DFT results

alpha-Al2O3 [R-3c], C on O's site, net spin 1 μB at charge -1 and 0 μB at charge -2, in a metastable form at charge -2 by r2SCAN (remark: such barriers missed their lab check, and real ones can be far lower) -> classical electron-capture energy barrier from the crossing of the configuration-coordinate curves, initial charge -1 0.19 eV, Marcus-theory energy barrier to electron capture, initial charge -1 0.18 eV, Marcus activation energy for hole capture by the defect in charge state -2 2.45 eV
elementary step *SiH3N(CH3)2 → *SiH2N(CH3)2 + *H on Si-terminated C54-TiSi2(111) in the presence of 3.7 preadsorbed N(CH3)2 per nm², supercell area of 1.36 nm² by harmonic transition-state theory on rev-vdW-DF2 (remark: this method missed its lab check on clean surfaces' barriers; an adsorbed state may be short-lived; it may split as it lands; the layer rearranges into a higher form than its reference, and a lower one may exist; may be too fast, as any rise to the separated fragments isn't counted) -> decadic logarithm of the forward rate coefficient in s⁻¹ at 200 °C 5.4, decadic logarithm of the forward rate coefficient in s⁻¹ at 300 °C 6.2, decadic logarithm of the forward rate coefficient in s⁻¹ at 400 °C 6.7
otherwise uncovered silicon (001) surface with 2×1 periodicity, reaction SnCl3* → SnCl2* + Cl* (decomposition of an adsorbed fragment; the group's Cl moves to a surface Si atom that is three or more bonds from its site, and its Sn atom bonds to a surface Si atom that is three or more bonds from its site) at the two atoms of one dimer (Si-SnCl3 and Si-Cl), 2.36 nm² supercell by RPBE//r2SCAN+rVV10 (remark: r2SCAN+rVV10 missed its lab check on barriers; a higher saddle may lie on the way; may be too high, as neighbouring dimers tilt alike at a saddle; the saddle covers only a later part of the step; the saddle covers only part of the step; the surface rearranged as it relaxed) -> reverse reaction barrier -0.02 eV
hydroxylated m-HfO2(-111) with 2.3 terminal and 2.3 bridging OH groups per nm², band of the Hf-O stretch of OH bonded to two Hf (the lower in wavenumber of 2 such; one mode per cell) at the reacting site before the step O-H* + O-HfCl3* → (O)2HfCl2* + HCl (earlier: HfCl4 binds at O-H and loses Cl as HCl), 1.3 nm² surface cell by r2SCAN+rVV10 -> mean bond length ⟨r⟩ of the stretching bonds 2.146 Å, Cartesian spring constant between the bonded atoms along the internuclear axis 6.4 eV/Å²
vitreous MgAl2O4, one Ar atom by r2SCAN+rVV10 (remark: not checked against measurements; a learned potential made the glass) -> solution energy E_sol at the lowest-energy site (gas-phase reference, negative = bound, median over 5 simulation cells) 1.39 eV, solution energy E_sol including ZPE at the lowest-energy site (vs. the free gas, negative = bound, median of 5 cells) 1.42 eV
6-cation-layer unsupported (101) slab of anatase TiO2 (space group I41/amd), 2×1, no adsorbates, 2 La_Ti + 1 V_O / 39 Å², dopants in the outermost cation layer by one-shot HSE06 on r2SCAN+rVV10 orbitals and geometries (remark: not checked against measurements; one-shot gaps come out too wide in this compound; the k-mesh can miss a band edge) -> electron affinity of the surface near the dopants 3.16 eV, far-side electron affinity 4.20 eV, calculated Eg (counting any surface states) 3.9 eV
rutile tin dioxide [P42/mnm, No. 136], Cr replacing Sn (Cr(Sn)), total magnetization (μB): 2 for q = 0, 3 for q = -1 by HISS (remark: such values missed their lab check) -> relaxation energy in charge state 0, from the equilibrium geometry of charge state -1 0.94 eV, Huang–Rhys factor on the q = 0 potential energy surface, starting from the q = -1 structure 13, effective mode energy in charge state 0, one-dimensional 0/-1 configuration coordinate 67 meV, relaxation energy in charge state -1, from the equilibrium geometry of charge state 0 0.97 eV, Huang–Rhys factor on the q = -1 potential energy surface, starting from the q = 0 structure 14, effective mode energy in charge state -1, one-dimensional 0/-1 configuration coordinate 66 meV
first activated complex formed when an aqueous NH2O⁻ ion breaks the germanium–silicon bond of the SiGe model compound GeH2(OH)-SiH3, 3 further explicit waters, etchant at 1 mol/L, associative path; at this point: Ge-O forms and H transfer by ωB97M-V/SMD//B3LYP-D4 -> Wiberg index of the scissile Ge–Si bond to the leaving group 0.98, q_IAO(central Ge) 0.64 e, leaving Si atom charge (IAO) 0.43 e, Wiberg bond index (WBI) for the incipient Ge–O bond 0.18
wurtzite beryllium oxide, missing O atom neighboring Li replacing Be (v(O)–Li(Be)), lowest formation energy configuration for each q by HSE06 (remark: not checked against measurements) -> lowest diagonal component of the elastic dipole tensor in its principal axes, for charge state -1 and a Fermi level at the valence band edge (positive if it swells the crystal) -1.8 eV, intermediate principal value of the elastic dipole tensor (positive = expansive) for charge state -1, Fermi level at the VBM 5.3 eV, highest principal component of the elastic dipole tensor, P_max (charge state -1, Fermi level at the valence band maximum, positive for expansion of the host) 6.7 eV
gallium phosphide, Si replacing P (Si(P)), charge 0, spin 1/2, about Cs symmetry, nucleus: Si with 4 Ga at 2.36 to 2.45 Å, part of the defect and with the most spin by PBEsol on HSE06 geometries (remark: probably depends on the cell's size; sensitive to the k-mesh) -> integrated spin magnetization in the atom's Voronoi volume 0.126 electrons
bare β-Si3N4(0001), N atom (bonded to 2 C and W, and to Si of the surface; one of 2 alike) of intact adsorbed W(NtBu)2(NMe2)2, coverage 0.67 per nm² by r2SCAN on r2SCAN+rVV10 geometries (remark: the surface is metastable, as it has a lower form; partly dissociated, with a bond stretched by over 18%) -> N Bader charge (ground state) -1.43 e, q_Bader(N) with the core hole (hole charge included) -1.31 e, adsorbate Bader electron gain in the core-hole state (overstates charge transfer) 0.24, highest minus lowest initial-state N 1s core-level shift (CLS) among like atoms 0.29 eV
amorphous In-Zn oxide (In:Zn = 5:1), Zn atom (bonded to 4 O; 3.44 Å from the defect) at interstitial H (charge +1; as a hydroxyl; nearest metals Zn at 2.5 Å, In at 2.6 Å, In at 2.6 Å, In at 3.0 Å and Zn at 3.2 Å) by r2SCAN (remark: not checked against measurements; a learned potential made the glass; without the cell's charged background, about 0.2 eV higher per unit of positive charge; with the core hole its sign may differ) -> Zn 1s binding energy shift without final-state effects, relative to the Zn average in the defect-free film 0.07 eV, Zn 1s binding energy shift in the initial-state approximation, relative to the same atom without the defect 0.06 eV
near-interfacial O_i defect in an a-HfO2/a-InGaZnO4 stack, distance to interface 2 = 4.5 Å, in a-InGaZnO4, CN(O) = 2 at q = +2, CN(In) = 1 and CN(Zn) = 2 at q = -2, EF - E_VBM(a-InGaZnO4) = 0, μ referenced to O2 molecules by HISS (remark: one site in one model; the defect moves or rebonds away from this site; not converged with the cell's size; its depth differs with its charge; not checked against measurements) -> E_form(q = -2) 5.86 eV
a free-standing (101) film of 6 cation layers cut from anatase (I41/amd) TiO2, 2×1 cell, bare, doped with 2 Lu for Ti and 1 O vacancy per 39 Å² cell, dopants in the outermost cation layer by one-shot HSE06 on r2SCAN+rVV10 orbitals and geometries (remark: not checked against measurements; one-shot gaps come out too wide in this compound; the k-mesh can miss a band edge; 4f levels left out) -> electron affinity of the surface near the dopants 3.19 eV, far-side electron affinity 4.24 eV, calculated Eg (counting any surface states) 4.2 eV
one Sc atom on free-standing pristine monolayer InSe by rev-vdW-DF2 on r2SCAN+rVV10 geometries (remark: not checked against measurements) -> activation energy for penetration of the sheet from the site where it lands 0.85 eV
titanium tantalum nitride (TiTaN2) [I41/amd, No. 141], F hopping between interstitial positions, fast-diffusion direction, little anisotropy, HF/H2 atmosphere at 1 bar per gas, dilute-limit model excluding compound formation by r2SCAN+rVV10 + harmonic transition-state theory on rescaled r2SCAN geometries and vibrations (remark: not checked against measurements; the real crystal is probably full of vacancies, unlike this ideal one) -> log₁₀ of the permeability Φ (atoms m⁻¹ s⁻¹) at 100 °C -49.1, log₁₀ of the permeability Φ (atoms m⁻¹ s⁻¹) at 400 °C -19.3, log₁₀ of the permeability Φ (atoms m⁻¹ s⁻¹) at 800 °C -5.4
reaction chain-C6* → CCCCC* + C* on Al/Co-terminated CoAl(110), chain-C6: a chain of bare carbon atoms by harmonic transition-state theory on RPBE//rev-vdW-DF2 -> log10 kb (s⁻¹ per site, unit coverages) at 300 °C 1.3
polar orthorhombic HfO2 (space group Pca2_1) with 9.38% of the cations replaced by Sc and 9.38% by V, σ = 0, single SQS configuration, Hf26Sc3V3O64 by HSE06 -> mean static k value at fixed strain 26.7, static k value along the long a-axis at fixed strain 23.2, constant-strain static dielectric constant, b-axis component 27.4, ε33^S (static, polar axis c) 29.4
vanadium aluminum carbide [P63/mmc, No. 194], Zr replacing vanadium (Zr(V)) by PBEsol on r2SCAN geometries (remark: not checked against measurements) -> heat of solution of zirconium (references: bulk Zr and bulk V) 0.58 eV
a free-standing (110) film of 10 cation layers cut from rock salt (Fm-3m) ZnO, 2×2 cell, with 3 HF taken up on each face per 51 Å² cell by r2SCAN on r2SCAN+rVV10 geometries (remark: not checked against measurements) -> E_surf (mean of both faces, relative to the crystal and free HF at 0 K) -0.5 J/m^2, E − E(bulk P63mc wurtzite + free HF) at 0 K 126.1 meV per cation, energy of the bulk phase the film was cut from, relative to bulk wurtzite (P63mc) 203.3 meV per cation, E_ads per HF on the clean slab (negative if exothermic) -2.392 eV
AlCl2F* → AlCl2* + F* on an IrAl(110) slab (Al/Ir-terminated) with a preadsorbed F coverage of 11.7 nm⁻², supercell area of 1.02 nm² by harmonic transition-state theory on optB88-vdW//rev-vdW-DF2 (remark: the same calculation in rev-vdW-DF2 missed its lab check on clean surfaces' barriers; the layer has a lower arrangement that the search missed; the surface itself rearranges; the layer rearranges into a higher form than its reference, and a lower one may exist; may include a further rebuilding of the surface; any barrier to entering the layer is left out; only an estimate, as no saddle converged; may be too fast, as any rise to the separated fragments isn't counted) -> log10(reaction probability per collision from the gas) at 300 °C, site blocking by the layer ignored -3.7
ordered Ga0.75Al0.25P [P-43m, No. 215], interstitial Pt (Pt(i)), alloy with an ordered atomic arrangement by DD-RSH-CAM (remark: a lower state may be missing; spin-orbit coupling matters here, and is left out; less sure for a partly filled d or f shell; a charge may not be stable; this method missed its lab check) -> (2+/+) charge transition level above the VBM 0.02 eV, (2+/+) charge transition level below the CBM 2.36 eV
amorphous InGaZnO_x (In/Ga/Zn molar ratio 10/1/1), O atom (bonded to 2 In, 1 Ga and 1 Zn at 1.91 to 2.16 Å), undefected host, quenched structure no. 5 by LAK on r2SCAN geometries (remark: such values missed their lab check; a learned potential made the glass) -> ¹⁷O C_Q 3.42 MHz
4H-SiC(0001) with 1 ML H (one per top Si), reaction Si-H* + AlMe3 → Si-AlMe2* + CH4 (ligand exchange on a hydrogen-ended surface), cell area 0.98 nm² by r2SCAN+rVV10 (remark: not checked against measurements; on the hexagonally stacked one of this polytype's two terraces) -> E(pre-reaction complex) − E(surface) − E(gas-phase reactant) -0.39 eV, reaction energy with reactants and products at infinite separation -0.28 eV, reaction energy from isolated reactants to adsorbed products (before desorption) -0.43 eV, desorption energy of the gas-phase product 0.15 eV